First-principles data

Task: estimate the r²SCAN+rVV10 result for O diffusion along the coincidence interface of Cu(111) with two sheets of graphene (graphene strained by -1.5% and -1.5% to fit a 12:13 surface-cell match at 16.1° rotation) (remark: the same calculation in r2SCAN missed its lab check; an idealized interface).
Answer: migration barrier of the interstitial O (along [-101]) 0.39 eV and migration barrier of the interstitial O (along [1-21]) 0.39 eV

Task: estimate the DFT-r2SCAN result for interphase-boundary diffusion of O along the coincidence-matched Cu(111)/Ru(0001) interface (13:12 lattice match, 16.1° rotation, strains of -2.7% and -2.7% in Ru) (remark: this method missed its lab check; an idealized interface).
Answer: migration barrier of the interstitial O (along [-101]) 1.05 eV and migration barrier of the interstitial O (along [1-21]) 1.05 eV

Task: estimate the DFT-r2SCAN result for O diffusing along the (11-23)[1-100] STGB of hcp Ru (remark: this method missed its lab check).
Answer: migration barrier of the interstitial O (along [1-100]) 0.68 eV and migration barrier of the interstitial O (along [11-2-2]) 0.93 eV